Cs2K3LiF6 (C2, no. 5); MS0; electron effective mass 0.61 electron masses